Simulation summary

crystal  system  theory  result
α-cristobalite SiO2(101) slab terminated by 4.9 single Si–OH groups per nm² of surface  etch step (*CH2)(*O)2SiF + HCl(g) → (*CH2)(*O)SiClF + *OH (HCl breaking the Si-O back bond; CH2 in place of one of the site's O neighbours), 1.63 nm² cell  r2SCAN+rVV10  change in outward dipole moment per cell from the initial surface to the adsorbed products 0.03 e Å
Si(100)-(2×1) surface with one NH2 and one H per dimer (all NH2 on the same side of the dimer row)  etch step (*Si)2(*SiH)Si(NH2) + HBr(g) → (*Si)2(*SiH)SiBr + NH3(g) (HBr replacing NH2), 1.18 nm² cell  r2SCAN+rVV10  outward surface dipole change per cell from before to after the step, with any gas-phase product removed -0.17 e Å